DFT results

## tetragonal Zn12Ca (space group I4/mmm, No. 139)
DFT-r2SCAN results
nearest neighbours (Zn–Zn): 2.55 Å
nearest neighbours (Ca–Zn): 3.14 Å

## tetragonal CoMn8 (space group I4/mmm, No. 139)
DFT-r2SCAN results
nearest neighbours (Mn–Co): 2.57 Å
nearest neighbours (Mn–Mn): 2.61 Å

## Sr3Mg3Ag8 (space group Immm)
DFT-r2SCAN results
nearest neighbours (Mg–Ag): 2.78 Å
nearest neighbours (Sr–Ag): 3.28 Å

## trigonal AgLiCs2F6 (space group P-3m1, No. 164)
DFT-r2SCAN results
nearest neighbours (Li–F): 2.05 Å
nearest neighbours (Ag–F): 2.08 Å
nearest neighbours (Cs–F): 3.14 Å

## CoMn7(PO4)12 (space group P1)
r2SCAN+U results
nearest neighbours (P–O): 1.51 Å
nearest neighbours (Mn–O): 1.85 Å
nearest neighbours (Co–O): 1.86 Å

## orthorhombic BiIn6Mg5 (space group Immm, No. 71)
DFT-r2SCAN results
nearest neighbours (Mg–In): 3.09 Å
nearest neighbours (Mg–Bi): 3.17 Å

## tetragonal PtNb2Ta3 (space group P4/mmm, No. 123)
DFT-r2SCAN results
nearest neighbours (Ta–Nb): 2.82 Å
nearest neighbours (Ta–Pt): 2.82 Å

## Mg4NiIn (space group Immm)
DFT-r2SCAN results
nearest neighbours (Ni–Ni): 2.26 Å
nearest neighbours (Mg–Ni): 2.49 Å
nearest neighbours (Mg–In): 2.95 Å

## monoclinic In2SrSi2O8 (space group P21/c, No. 14)
DFT-r2SCAN results
nearest neighbours (Si–O): 1.62 Å
nearest neighbours (In–O): 2.04 Å
nearest neighbours (Sr–O): 2.50 Å

## tetragonal Ga3Au4AgBa2 (space group P-4m2, No. 115)
DFT-r2SCAN results
nearest neighbours (Au–Ga): 2.62 Å
nearest neighbours (Ag–Au): 2.76 Å
nearest neighbours (Ba–Au): 3.53 Å

## rhombohedral Pd3Mg2Sc2 (space group R-3m, No. 166)
DFT-r2SCAN results
nearest neighbours (Mg–Pd): 2.70 Å
nearest neighbours (Sc–Pd): 2.71 Å

## rhombohedral Pd3AgSe6 (space group R3, No. 146)
DFT-r2SCAN results
nearest neighbours (Pd–Se): 2.51 Å
nearest neighbours (Ag–Se): 2.63 Å